Simulation summary

At the r²SCAN+rVV10 level, a surface Hf atom (bonded to 6 O, and to F of the adsorbate; 1.8 Å below the adsorbate-free surface's top heavy atom; one of 2 alike) beside intact adsorbed TiF4 on hydroxylated (-111) surface of monoclinic HfO2 with 2.3 terminal and 2.3 bridging OH groups per nm² (surface coverage 0.76 nm⁻²) shows a shortest bond length Hf-O of 2.03 Å, a longest bond length Hf-O of 2.25 Å and a bond length Hf-F (to the adsorbate) of 2.22 Å.